First-principles data

Ni2Cu5 (R-3m) (+2.4% biaxial strain in the (0001) plane) was studied in DFT (PBEsol), where its mean density of states in a window of roughly ±0.2 eV centred on EF equals 0.552 states/eV per atom.

Within DFT (PBE), ordered MgS0.5Te0.5 (No. 187) is found to have a density of 3.885 g/cm3, an avg. NN distance rNN of 2.777 Å, an a of 3.943 Å, a cell length c of 6.611 Å and an average of the 7 shortest interatomic distances from the Mg site of 2.848 Å.